First-principles data

[PBE] delta-TiH2 (space group Fm-3m): formation energy per atom = -0.49 eV atom⁻¹; vs experimental value: formation enthalpy = -144 kJ/mol (cubic, 298 K)
[PET-OMat-S (machine-learned potential)] rhombohedral MgCdZn₃S₅ (space group R3m) (remark: without LO-TO splitting): highest-frequency Γ mode without LO–TO splitting = 378 cm⁻¹